First-principles data

Task: estimate the LDA result for a bilayer of WSSe (S-W-Se from the bottom) in AbA BcB stacking (sites lettered from the bottom, anions in capitals) (remark: not checked against measurements).
Answer: van der Waals gap (distance between facing atomic planes) 2.972 Å, potential step (top vacuum minus bottom vacuum) 1222.0 mV, interlayer C-mode frequency (rigid-layer approximation) 19.2 1/cm and rigid-layer compressional mode frequency 28.0 1/cm

Task: estimate the rev-vdW-DF2 result for a bilayer of α-In2Se3-type Ga2S3 (fourfold side down) in AbBcA BcCaB stacking (sites labeled bottom to top, uppercase for anions and lowercase for cations) (remark: not checked against measurements; sensitive to the choice of valence shells).
Answer: van der Waals gap (distance between facing atomic planes) 3.064 Å

Q: What does r2SCAN+rVV10 give for an antiparallel bilayer of SnS2 in AbC AcB stacking (under a vertical pressure of 8 GPa, sites lettered from the bottom, anions in capitals) (remark: not checked against measurements)?
A: The van der Waals gap (distance between facing atomic planes) is 2.416 Å, the potential step (top vacuum minus bottom vacuum) is 78.5 mV, the interlayer C-mode frequency (rigid-layer approximation) is 41.8 1/cm, the rigid-layer compressional mode frequency is 70.0 1/cm, the interlayer electrostatic potential difference (top minus bottom, averaged over each layer's atoms) is 76.8 mV and the interlayer charge transfer (electrons moved from the lower to the upper layer) is -2.97 ×10¹² cm⁻².

Q: What does rev-vdW-DF2 give for 2L α-In2Se3 (AbBcA/BaCcB, tetrahedral sides outward) (sites labeled bottom to top, uppercase for anions and lowercase for cations) (remark: not checked against measurements; a layer's own planes slip at some shifts, so it may keep its form only by symmetry; sensitive to the choice of valence shells)?
A: The van der Waals gap (distance between facing atomic planes) is 2.927 Å.

Task: estimate the r2SCAN+rVV10 result for an AbA-BcB-stacked bilayer of Janus WSSe (Se-W-S, bottom to top) on MoSe2 (registry given bottom first, anions in caps, strained to a shared lattice constant a) (remark: not checked against measurements).
Answer: van der Waals gap (distance between facing atomic planes) 3.305 Å, potential step (top vacuum minus bottom vacuum) -713.1 mV, interlayer C-mode frequency (rigid-layer approximation) 15.0 1/cm, rigid-layer compressional mode frequency 27.0 1/cm and interlayer charge transfer (electrons moved from the lower to the upper layer) 0.21 ×10¹² cm⁻²

Q: What does r2SCAN+rVV10 give for a parallel bilayer of HfSe2 in AbC AbC stacking (sites lettered from the bottom, anions in capitals)?
A: The van der Waals gap (distance between facing atomic planes) is 3.119 Å, the interlayer C-mode frequency (rigid-layer approximation) is 14.4 1/cm and the rigid-layer compressional mode frequency is 27.0 1/cm.

Q: What does r2SCAN+rVV10 give for a parallel-stacked SnS2 (top)/GaS (bottom) bilayer in the AbbA BcA configuration (registry given bottom first, anions in caps, strained to a shared lattice constant a) (remark: not checked against measurements)?
A: The van der Waals gap (distance between facing atomic planes) is 3.149 Å, the potential step (top vacuum minus bottom vacuum) is -29.2 mV, the interlayer C-mode frequency (rigid-layer approximation) is 16.7 1/cm, the rigid-layer compressional mode frequency is 31.3 1/cm and the interlayer charge transfer (electrons moved from the lower to the upper layer) is 1.29 ×10¹² cm⁻².

Task: estimate the LDA result for a 0°-aligned WS2/WS2 bilayer (bottom layer AbA, top layer BcB) (biaxial strain of -2%, stacking sequence read from the bottom up, capital letters denote anions) (remark: not checked against measurements).
Answer: van der Waals gap (distance between facing atomic planes) 2.969 Å, potential step (top vacuum minus bottom vacuum) -70.4 mV, interlayer C-mode frequency (rigid-layer approximation) 19.1 1/cm, rigid-layer compressional mode frequency 28.7 1/cm, VB1–VB2 splitting at K 80 meV and interlayer electrostatic potential difference (top minus bottom, averaged over each layer's atoms) -67.6 mV